Simulation summary

r2SCAN with semicore states gives a Zn atom (bonded to 4 O at 1.95 to 2.06 Å) in non-crystalline In-Zn oxide of metal composition In:Zn = 1:2 (no defects, quench #7) (remark: such values missed their lab check; a learned potential made the glass) a ⁶⁷Zn quadrupolar coupling constant C_Q of 18.7 MHz.
LAK on r2SCAN geometries gives a Zn atom (bonded to 4 O; 3.60 Å from the defect) at interstitial H (charge -1; as a hydroxyl; nearest metals Zn at 2.3 Å, Zn at 2.5 Å, Ga at 2.6 Å, Ga at 2.6 Å and Zn at 2.7 Å) in amorphous oxide with a metal composition of In:Ga:Zn = 1:3:6 (remark: such values missed their lab check; a learned potential made the glass; it may ionize in a larger cell; metals trap two of the electrons, and in HSE06 such forms are almost never as stable as charge +1) a ⁶⁷Zn quadrupolar coupling constant C_Q of -25.7 MHz.